Simulation summary

RbNaCuP (P21/m), neutral Va_Cu center, 32-atom cell
functional: r²SCAN
mean outward shift of the defect site's first shell of neighbours: 0.197 Å
largest shift of a host atom: 0.580 Å

Pb2FeTaO6 (Amm2), neutral Va_Pb center, 30-atom cell
functional: r²SCAN
remark: not the ground state
mean outward shift of the defect site's first shell of neighbours: 0.201 Å
largest shift of a host atom: 0.231 Å

MgSc2ZrO (P4/mmm), neutral Va_Sc center, 40-atom cell
functional: r²SCAN
mean outward shift of the defect site's first shell of neighbours: 0.105 Å
largest shift of a host atom: 0.105 Å

ordered Zr0.875Ti0.125N (P4/mmm), neutral Va_N center (site 4 of 4), 32-atom cell
functional: r²SCAN
mean outward shift of the defect site's first shell of neighbours: 0.018 Å
largest shift of a host atom: 0.027 Å

Ba4Au5Ge3 (Cm), neutral Va_Au center (next to 3 Ge), 36-atom cell
functional: r²SCAN
mean outward shift of the defect site's first shell of neighbours: 0.181 Å
largest shift of a host atom: 0.204 Å

Pt5AgZn4 (P4/mmm), neutral Ag_Pt center (site 3 of 3), 40-atom cell
functional: r²SCAN
mean outward shift of the defect site's first shell of neighbours: 0.022 Å
largest shift of a host atom: 0.064 Å

WSSe (Pm), neutral S vacancy (site 2 of 4), 24-atom cell
functional: r2SCAN+D3(BJ)
mean outward shift of the defect site's first shell of neighbours: -0.056 Å
largest shift of a host atom: 0.083 Å

Bi3PS3 (P21/m), neutral Va_Bi center (next to 3 P and 3 S), 28-atom cell
functional: r²SCAN
mean outward shift of the defect site's first shell of neighbours: 0.079 Å
largest shift of a host atom: 0.957 Å

ordered PbSnS0.5Se1.5 (R-3m), neutral Va_S center, 32-atom cell
functional: r²SCAN
mean outward shift of the defect site's first shell of neighbours: -0.072 Å
largest shift of a host atom: 0.086 Å

CdHg2Zn2Te5 (Cm), neutral Hg vacancy (site 1 of 2), 30-atom cell
functional: PBEsol
mean outward shift of the defect site's first shell of neighbours: -0.310 Å
largest shift of a host atom: 0.346 Å

CaCoNiGe2 (I-4m2), neutral Co vacancy, 25-atom cell
functional: r²SCAN
mean outward shift of the defect site's first shell of neighbours: -0.132 Å
largest shift of a host atom: 0.156 Å

Sc4RuIr3 (I4/mmm), neutral Va_Sc center, 32-atom cell
functional: r²SCAN
mean outward shift of the defect site's first shell of neighbours: -0.032 Å
largest shift of a host atom: 0.121 Å

ordered Mg0.75Cd0.25S0.5Se0.5 (Cmm2), neutral Se_S center, 32-atom cell
functional: HSE06
mean outward shift of the defect site's first shell of neighbours: 0.091 Å
largest shift of a host atom: 0.098 Å

Hf6RuAl2 (P-62m), neutral Va_Al center, 27-atom cell
functional: r²SCAN
mean outward shift of the defect site's first shell of neighbours: -0.012 Å
largest shift of a host atom: 0.200 Å

YTaO4 (Pmn21), neutral Va_O center (3-fold site), 24-atom cell
functional: HSE06
mean outward shift of the defect site's first shell of neighbours: 0.032 Å
largest shift of a host atom: 0.112 Å

Ag3PtF7 (Cm), neutral Va_F center (site 2 of 5), 33-atom cell
functional: PBEsol
mean outward shift of the defect site's first shell of neighbours: -0.302 Å
largest shift of a host atom: 0.584 Å

LaNiCu11 (P-1), neutral Ni_Cu center (next to 12 Cu, 1 La and 1 Ni), 26-atom cell
functional: r²SCAN
mean outward shift of the defect site's first shell of neighbours: -0.015 Å
largest shift of a host atom: 0.060 Å

RbBrCl2 (R-3m), neutral Va_Cl center, 48-atom cell
functional: r²SCAN
mean outward shift of the defect site's first shell of neighbours: -0.152 Å
largest shift of a host atom: 0.160 Å

V4ZnC2S (P-6m2), neutral Va_Zn center, 32-atom cell
functional: r²SCAN
mean outward shift of the defect site's first shell of neighbours: -0.007 Å
largest shift of a host atom: 0.044 Å

Ti2PdN (P63/mmc), neutral Va_N center, 32-atom cell
functional: r²SCAN
mean outward shift of the defect site's first shell of neighbours: 0.053 Å
largest shift of a host atom: 0.053 Å

Mg2MnRh3 (P4/mmm), neutral Mn vacancy, 24-atom cell
functional: PBEsol
mean outward shift of the defect site's first shell of neighbours: -0.115 Å
largest shift of a host atom: 0.126 Å

SrMgLaIn (F-43m), neutral Mg_La center, 32-atom cell
functional: PBEsol
mean outward shift of the defect site's first shell of neighbours: -0.117 Å
largest shift of a host atom: 0.176 Å

K3ReC4N4O2 (P-1), neutral C vacancy (site 2 of 2), 28-atom cell
functional: HSE06
mean outward shift of the defect site's first shell of neighbours: -1.111 Å
largest shift of a host atom: 1.126 Å

InGa5Se5S (Cm), neutral Va_Se center (site 1 of 5), 36-atom cell
functional: r2SCAN+D3(BJ)
mean outward shift of the defect site's first shell of neighbours: -0.249 Å
largest shift of a host atom: 0.295 Å

double perovskite Ca2CoTeO6, neutral Ca_Co center, 40-atom cell
functional: HSE06
mean outward shift of the defect site's first shell of neighbours: 0.092 Å
largest shift of a host atom: 0.128 Å

Nb4Ru5Zn (P4/mmm), neutral Nb_Ru center (next to 8 Nb and 6 Ru), 40-atom cell
functional: r²SCAN
mean outward shift of the defect site's first shell of neighbours: 0.004 Å
largest shift of a host atom: 0.071 Å

Sr5InGa5 (P-6m2), neutral Va_Sr center (14-fold site), 33-atom cell
functional: PBEsol
mean outward shift of the defect site's first shell of neighbours: -0.110 Å
largest shift of a host atom: 0.610 Å

Nb2W4Mo3 (P-3m1), neutral Nb-on-Mo antisite (next to 8 W), 36-atom cell
functional: r²SCAN
mean outward shift of the defect site's first shell of neighbours: 0.022 Å
largest shift of a host atom: 0.022 Å

ordered In0.5Ga0.5S0.25Se0.75 (P3m1), neutral Va_Se center (site 5 of 6), 48-atom cell
functional: r2SCAN+D3(BJ)
mean outward shift of the defect site's first shell of neighbours: -0.261 Å
largest shift of a host atom: 0.496 Å

KNaNbOF5 (P4/nmm), neutral Va_Na center, 36-atom cell
functional: r²SCAN
mean outward shift of the defect site's first shell of neighbours: 0.057 Å
largest shift of a host atom: 0.191 Å

Y4GaTeSe2 (P2/m), neutral Va_Te center, 32-atom cell
functional: r²SCAN
mean outward shift of the defect site's first shell of neighbours: -0.104 Å
largest shift of a host atom: 0.110 Å

Ta2NbW4 (Cm), neutral Nb-on-Ta antisite (14-fold site), 28-atom cell
functional: r²SCAN
mean outward shift of the defect site's first shell of neighbours: 0.002 Å
largest shift of a host atom: 0.010 Å